Computed values

formula	method	remark	electron barrier [eV]	hole barrier [eV]
Al/InAlAs₂(110) metal-semiconductor junction	r²SCAN with HSE06 band edges	this method failed a lab check: a barrier's change between two contacts on one III–V crystal; this method failed a lab check: a barrier's change between two nitrides or other such compounds on Si or Ge	0.535	0.825
Fm-3m Ag(100) on a Pnma Mg₂SiO₄(101) substrate, lattice match 2	r²SCAN+rVV10 with HSE06 band edges	this method failed a lab check: a barrier's change between two metals on one substrate	3.71	3.07